Calculated properties

With r2SCAN, we obtain for the sodium calcium protactinium oxide NaCaPaO4 (Imma) a mean Bader effective charge QB of Na of 0.89 e, a mean Bader effective charge QB of Ca of 1.57 e, a mean Bader effective charge QB of Pa of 2.87 e and a mean Bader effective charge QB of O of -1.33 e.

Calculations on the Au-Zn-Ga compound Au6Zn12Ga (R-3) with r2SCAN yield a mean Bader effective charge QB of Au of -0.82 e, a mean Bader effective charge QB of Zn of 0.37 e and a mean Bader effective charge QB of Ga of 0.54 e.

Calculations on SrRuAs2 (P4/nmm) with r2SCAN yield a mean Bader effective charge QB of Sr of 1.42 e, a mean Bader effective charge QB of Ru of -0.21 e and a mean Bader effective charge QB of As of -0.61 e.

Calculations on the scandium nickel germanide ScNi6Ge6 (P6/mmm) with r2SCAN yield a mean Bader effective charge QB of Sc of 1.53 e, a mean Bader effective charge QB of Ni of -0.17 e and a mean Bader effective charge QB of Ge of -0.09 e.

With r2SCAN, we obtain for RuBaTeO6 (P312) a mean Bader effective charge QB of Ba of 1.72 e, a mean Bader effective charge QB of Ru of 1.89 e, a mean Bader effective charge QB of Te of 3.30 e and a mean Bader effective charge QB of O of -1.15 e.

Calculations on the barium molybdenum cobalt phosphide BaMoCoP2 (I-4m2) with r2SCAN yield a mean Bader effective charge QB of Ba of 1.32 e, a mean Bader effective charge QB of Mo of 0.75 e, a mean Bader effective charge QB of Co of 0.16 e and a mean Bader effective charge QB of P of -1.11 e.

With r2SCAN, we obtain for the Y-In-Sn compound Y6In5Sn (Immm) a mean Bader effective charge QB of Y of 1.40 e, a mean Bader effective charge QB of In of -1.35 e and a mean Bader effective charge QB of Sn of -1.68 e.

Calculations on the neodymium magnesium carbide Nd6Mg23C (Fm-3m) with r2SCAN yield a mean Bader effective charge QB of Nd of 1.13 e, a mean Bader effective charge QB of Mg of -0.20 e and a mean Bader effective charge QB of C of -2.13 e.

With r2SCAN+rVV10, we obtain for AgSCl (Cm) a mean Bader effective charge QB of Ag of 0.63 e, a mean Bader effective charge QB of S of -0.08 e and a mean Bader effective charge QB of Cl of -0.55 e.

Calculations on the cadmium indium protactinium oxide Cd2InPaO6 (R3) with r2SCAN yield a mean Bader effective charge QB of Cd of 1.30 e, a mean Bader effective charge QB of In of 2.00 e, a mean Bader effective charge QB of Pa of 2.95 e and a mean Bader effective charge QB of O of -1.26 e.

With r2SCAN+U, we obtain for NpCs2I2Br4 (I4/mmm) a mean Bader effective charge QB of Cs of 0.87 e, a mean Bader effective charge QB of Np of 2.08 e, a mean Bader effective charge QB of I of -0.60 e and a mean Bader effective charge QB of Br of -0.66 e.

Calculations on the calcium gallium nitride Ca2GaN (Cmcm) with r2SCAN yield a mean Bader effective charge QB of Ca of 1.37 e, a mean Bader effective charge QB of Ga of -0.75 e and a mean Bader effective charge QB of N of -2.00 e.

Calculations on CuAu-ordered AlInAs2 with r2SCAN+rVV10 yield a mean Bader effective charge QB of In of 0.83 e, a mean Bader effective charge QB of Al of 2.07 e and a mean Bader effective charge QB of As of -1.45 e.

With r2SCAN+rVV10, we obtain for the K-Al-Bi compound K3AlBi2 (Ibam) a mean Bader effective charge QB of K of 0.74 e, a mean Bader effective charge QB of Al of 1.27 e and a mean Bader effective charge QB of Bi of -1.75 e.

Calculations on the calcium lead chloride Ca2PbCl6 (P-31m) with r2SCAN+rVV10 yield a mean Bader effective charge QB of Ca of 1.60 e, a mean Bader effective charge QB of Pb of 1.39 e and a mean Bader effective charge QB of Cl of -0.76 e.

With r2SCAN, we obtain for the Ba-Mg-In-Sn compound Ba2Mg4InSn3 (P-4m2) a mean Bader effective charge QB of Ba of 1.22 e, a mean Bader effective charge QB of Mg of 1.42 e, a mean Bader effective charge QB of In of -1.25 e and a mean Bader effective charge QB of Sn of -2.29 e.

With r2SCAN, we obtain for the Ba-Ni-Sn compound BaNiSn (P2_1/c) a mean Bader effective charge QB of Ba of 1.20 e, a mean Bader effective charge QB of Ni of -0.61 e and a mean Bader effective charge QB of Sn of -0.60 e.

With r2SCAN+rVV10, we obtain for NpKTeSe (R3m) a mean Bader effective charge QB of K of 0.80 e, a mean Bader effective charge QB of Np of 1.73 e, a mean Bader effective charge QB of Te of -1.21 e and a mean Bader effective charge QB of Se of -1.32 e.

With r2SCAN, we obtain for the Zr-Ni-Rh compound Zr2Ni2Rh (P4/mbm) a mean Bader effective charge QB of Zr of 1.60 e, a mean Bader effective charge QB of Ni of -1.05 e and a mean Bader effective charge QB of Rh of -1.10 e.

With r2SCAN+rVV10, we obtain for the rubidium uranium neptunium selenide Rb3U2NpSe6 (C2/m) a mean Bader effective charge QB of Rb of 0.79 e, a mean Bader effective charge QB of U of 1.84 e, a mean Bader effective charge QB of Np of 1.78 e and a mean Bader effective charge QB of Se of -1.30 e.

Calculations on the neodymium antimonide NdSb (Fm-3m) with r2SCAN+rVV10 yield a mean Bader effective charge QB of Nd of 1.59 e and a mean Bader effective charge QB of Sb of -1.59 e.

With r2SCAN, we obtain for LaAu3Ga2 (C2/m) a mean Bader effective charge QB of La of 1.66 e, a mean Bader effective charge QB of Au of -0.73 e and a mean Bader effective charge QB of Ga of 0.27 e.

With r2SCAN+U, we obtain for the lithium niobium vanadium oxide Li3Nb2VO6 (C2/m) a mean Bader effective charge QB of Li of 0.91 e, a mean Bader effective charge QB of Nb of 1.85 e, a mean Bader effective charge QB of V of 1.87 e and a mean Bader effective charge QB of O of -1.38 e.

With r2SCAN+rVV10, we obtain for Ga3Cu3Te4Se2 (Cc) a mean Bader effective charge QB of Cu of 0.28 e, a mean Bader effective charge QB of Ga of 0.80 e, a mean Bader effective charge QB of Te of -0.44 e and a mean Bader effective charge QB of Se of -0.73 e.

Calculations on La4SbP2 (Cmcm) with r2SCAN+rVV10 yield a mean Bader effective charge QB of La of 1.39 e, a mean Bader effective charge QB of Sb of -1.78 e and a mean Bader effective charge QB of P of -1.89 e.

With r2SCAN, we obtain for the chromium manganese carbide Cr2Mn21C6 (P1) a mean Bader effective charge QB of Cr of 0.50 e, a mean Bader effective charge QB of Mn of 0.39 e and a mean Bader effective charge QB of C of -1.54 e.

Calculations on the rubidium sodium lutetium bromide Rb2NaLuBr6 (Fm-3m) with r2SCAN+rVV10 yield a mean Bader effective charge QB of Rb of 0.89 e, a mean Bader effective charge QB of Na of 0.87 e, a mean Bader effective charge QB of Lu of 2.04 e and a mean Bader effective charge QB of Br of -0.78 e.

Calculations on the Pd-Pt-Au compound Pd12PtAu3 (P4/mmm) with r2SCAN yield a mean Bader effective charge QB of Pd of 0.06 e, a mean Bader effective charge QB of Pt of -0.20 e and a mean Bader effective charge QB of Au of -0.16 e.

Calculations on the strontium bismuth copper telluride SrBiCuTe3 (P2_1/m) with r2SCAN+rVV10 yield a mean Bader effective charge QB of Sr of 1.47 e, a mean Bader effective charge QB of Bi of 0.90 e, a mean Bader effective charge QB of Cu of 0.14 e and a mean Bader effective charge QB of Te of -0.84 e.

Calculations on the rubidium copper mercury fluoride Rb4CuHg3F12 (I4/mmm) with r2SCAN+U yield a mean Bader effective charge QB of Rb of 0.92 e, a mean Bader effective charge QB of Cu of 1.43 e, a mean Bader effective charge QB of Hg of 1.31 e and a mean Bader effective charge QB of F of -0.75 e.

With r2SCAN+rVV10, we obtain for orthorhombic Bi2Pt a mean Bader effective charge QB of Pt of -0.85 e and a mean Bader effective charge QB of Bi of 0.43 e.

Calculations on Sc8Ge3Se4S (R-3m) with r2SCAN yield a mean Bader effective charge QB of Sc of 1.63 e, a mean Bader effective charge QB of Ge of -1.91 e, a mean Bader effective charge QB of Se of -1.44 e and a mean Bader effective charge QB of S of -1.54 e.